* polar Pca2₁ Hf0.5Zr0.5O2 containing Al on 6.25% of cation sites together with compensating O-site vacancies on 1.56% of O sites, Hf15Zr15Al2O63 SQS (one configuration), (001) film, in-plane strain 0% biaxial, single domain, long axis labelled 1, polarization axis labelled 3 with its sense taken from the fluorite parent: DFT-PBEsol (remark: not checked against measurements) e33 -1.38 C/m², e31 -1.70 C/m², e32 -1.66 C/m², e15 -0.34 C/m², e24 0.98 C/m²
* wurtzite AlN with La on 16.7% of the cation sites, (0001) film at +3% biaxial strain, one quasi-random Al40La8N48 cell, single domain: DFT (LDA) (remark: not checked against measurements) e33 1.94 C/m², e31 -0.53 C/m², e15 -0.42 C/m², effective piezoelectric stress coefficient e31,f of a clamped film -1.33 C/m²